First-principles data

crystal	symmetry	system	functional	result
silver copper antimonide (AgCuSb)	F-43m	-	rSCAN	near-Fermi-level density of states (DOS, window half-width ≈ 0.2 eV) 0.330 states/eV per atom; ⟨v$_F$⟩ 10.18 10⁵ m/s
iridium platinum nickel silicide (IrPtNi$_2$Si$_2$)	P4mm	-	LDA	near-Fermi-level density of states (DOS, window half-width ≈ 0.2 eV) 0.396 states/eV per atom
Hg-Cu compound HgCu$_4$	I4/m	uniaxial strain ∥ [110]: +1%	optB88-vdW	near-Fermi-level density of states (DOS, window half-width ≈ 0.2 eV) 0.273 states/eV per atom
indium aluminum phosphide (In$_2$AlP$_3$)	P-3m1	biaxial ε$_∥$ = -3%, (0001) plane	vdW-DF3-opt2	near-Fermi-level density of states (DOS, window half-width ≈ 0.2 eV) 0.507 states/eV per atom; elastic strain energy 15.32 meV atom⁻¹; average in-plane normal stress (+ tensile, − compressive) -4.051 GPa